## gas-phase protolysis Ni(CH2CHCH2)Cp + CH3OH → Ni(CH2CHCH2)(CH3O) + CpH
ωB97X-D3(BJ) results
length of the reacting Ni–C bond in the first reactant: 2.08 Å
MBO(Ni–C) for the reacting bond in the first reactant: 1.74
Hirshfeld atomic charge on nickel in reactant 1: 0.10 e
R_H–O (reacting bond in reactant 2): 0.96 Å
H–O Mayer bond order in the second reactant (reacting bond): 0.98

## reactant complex of the gas-phase protolysis NiCp2 + N2H4 → Ni(NH2NH)Cp + CpH, spin multiplicity 3
ωB97X-D3(BJ) results
r_Ni–C (bond cleaved in the reaction): 2.19 Å
Ni-C Mayer bond order (bond broken by the reaction): 1.89
r_H–N (bond cleaved in the reaction): 1.01 Å
H-N Mayer bond order (bond broken by the reaction): 0.98
distance between the Ni and N atoms that become bonded in the reaction: 3.97 Å
Mayer bond order of the new Ni–N bond made by the reaction: 0.00

## gaseous Ni(CO)3(NMe3), name: tricarbonyl(trimethylamine)nickel
ωB97X-D3(BJ) results
r(Ni-C) (center to ligand): 1.807 Å
r(Ni-N): 2.137 Å
smallest C–Ni–C valence angle: 112 degrees
largest C–Ni–C bond angle: 113 degrees
carbon–nickel–nitrogen angle: 106 degrees

## first-order saddle point on the gas-phase protolysis pathway from Ni(CH2CHCH2)2 + CH3OH to Ni(CH2CHCH2)(CH3O) + CH3CHCH2, singlet PES
ωB97X-D3(BJ) results
breaking Ni–C bond length: 2.09 Å
bond order (Mayer) of the Ni–C bond undergoing cleavage: 0.77
breaking H–O bond length: 1.24 Å
bond order (Mayer) of the H–O bond undergoing cleavage: 0.38
Ni-O distance (forming bond): 1.87 Å
Mayer bond order (MBO) of the Ni–O bond being formed: 0.48

## transition state of the gas-phase protolysis Ni(CH2CHCH2)Cp + HI → NiCpI + CH3CHCH2, singlet PES
ωB97X-D3(BJ) results
breaking Ni–C bond length: 1.92 Å
bond order (Mayer) of the Ni–C bond undergoing cleavage: 1.79
breaking H–I bond length: 2.07 Å
bond order (Mayer) of the H–I bond undergoing cleavage: 0.49
Ni-I distance (forming bond): 3.68 Å
Mayer bond order (MBO) of the Ni–I bond being formed: 0.09

## gaseous Ni(CO)2(PH3)⁺, doublet, cation of: dicarbonyl(phosphine)nickel
ωB97X-D3(BJ) results
r(Ni-C) (center to ligand): 1.941 Å
r(Ni-P): 2.305 Å
θ_C-Ni-C: 102 degrees
smallest C–Ni–P bond angle: 105 degrees
largest ∠C–Ni–P: 153 degrees